Simulation summary

When P42/nmc tetragonal HfO₂ containing 9.38% yttrium and 9.38% phosphorus on the metal sites (0 GPa, Hf₂₆Y₃P₃O₆₄ quasirandom supercell, single configuration) is calculated with r2SCAN+rVV10 (remark: the tetragonal cell is distorted, and is tetragonal only on average; the cell is held, and may deform if free), the effective polar-mode frequency is 232 cm⁻¹.